Simulation summary

PBEsol (partly with r2SCAN force constants) + T-matrix and Boltzmann transport predicts that Si-site Zn in 4H-silicon carbide (4H structure, hexagonal Si lattice site, charge-neutral, spin moment 2 μ_B per defect, 1×10²⁰ defects per cm³) (remark: the same calculation in r2SCAN missed its lab check; leaves out scattering by the defect's spin or reorientation; rough, as its electronic state depends on the k-points; sensitive to a small gap between the defect's levels) has an average inverse phonon lifetime due to defects at 2 THz of 0.63 ns⁻¹, an average inverse phonon lifetime due to defects at 3 THz of 4.9 ns⁻¹, an average inverse phonon lifetime due to defects at 4 THz of 61 ns⁻¹, an average inverse phonon lifetime due to defects at 6 THz of 130 ns⁻¹, an average inverse phonon lifetime due to defects at 8 THz of 97 ns⁻¹ and an average inverse phonon lifetime due to defects at 12 THz of 140 ns⁻¹.